Computed values

- bare α-Al2O3(0001), surface Al atom (bonded to 3 O and H; 0.2 Å above the adsorbate-free surface's top heavy atom) beside reacted SiHMe3 (split into C2H7Si (on Al and O) and CH3 (on Al)), coverage 0.73 per nm²: r2SCAN ΔSCF on r2SCAN+rVV10 geometries (remark: its lab check passed, but had no case like this; other products may be lower) E<sub>B</sub>(Al 2p3/2) − E<sub>B</sub>(substrate Al 2p3/2) 0.04 eV, ΔBE_initial(Al 2p3/2) vs. substrate peak -0.19 eV, screening component of the substrate-referenced aluminum 2p3/2 binding-energy shift 0.23 eV